- AlCuAuZr (space group F$\bar{4}$3m), lattice fixed to that of ZrNiCuAl: MACE-MPA-0 (machine-learned potential) lowest ω$_{opt}$(Γ) (< 0 if imaginary) 136.8 cm⁻¹